Computed values

Within HSE06 ΔSCF on r2SCAN+rVV10 geometries, a surface Al atom (bonded to 3 N, and to N of the adsorbate; level with the adsorbate-free surface's top heavy atom; Al-N 1.85 to 1.97 Å, Al-adsorbate N 1.95 Å) beside reacted Ta(NMe2)5 (split into C8H24N4Ta (on Al and N) and C2H6N (on Al)) on clean AlN(10-10) (θ = 0.59 nm⁻²) (remark: its lab check passed, but had no case like this; its calibration, in a metal, may not carry over; other products may be lower) is found to have an Al 2p3/2 core-level binding energy (CLBE, from the surface's pre-adsorption vacuum level, aligned to one measured peak) of 78.51 eV.
Within r2SCAN ΔSCF on r2SCAN+rVV10 geometries, a surface Al atom (bonded to 4 O, and to O of the adsorbate; 1.5 Å below the adsorbate-free surface's top heavy atom) beside intact adsorbed acetylacetone (enol) on hydroxylated α-Al2O3(0001) (5.1 terminal OH/nm², 5.1 bridging OH/nm²) (θ = 0.73 nm⁻²) (remark: its calibration, in a metal, may not carry over; a bond of the surface opens) is found to have an Al 2p3/2 core-level binding energy (CLBE, from the surface's pre-adsorption vacuum level, aligned to one measured peak) of 80.26 eV.